Computed values

With HSE06 on r2SCAN geometries, we obtain for the inversion boundary (IDB* model) with (11$\bar{2}$0) boundary plane in BN (P6$_3$mc, #186) (repeated every 30 Å) (remark: not checked against measurements; a shift away from the gap comes only from the repetition) a computed band-gap shrinkage of 0.031 eV, a valence band maximum relative to that of the perfect crystal of -0.004 eV and a conduction band minimum relative to that of the pristine bulk of -0.034 eV. With TASK on r2SCAN geometries, we obtain for the extrinsic stacking fault on (0001) in Si (P63/mmc) (repeated every 54 Å) (remark: not checked against measurements; a shift away from the gap comes only from the repetition) a computed band-gap shrinkage of -0.025 eV, a valence band maximum relative to that of the perfect crystal of -0.023 eV and a conduction band minimum relative to that of the pristine bulk of 0.002 eV.